Calculated properties

monoclinic Ni12In6TaTe12 (P2_1) was studied in r²SCAN+rVV10, where its crystallographic density D_x equals 8.02 g cm⁻³, its decomposition energy (negative if stable) equals 109 meV atom⁻¹, its cohesive energy (E_coh) equals 3.84 eV/atom and its density of states at the Fermi level equals 0.72 per eV per atom.

Zn2SnSiAs4 (I-4) was studied in r²SCAN+rVV10, where its enthalpy of formation equals -0.25 eV/atom.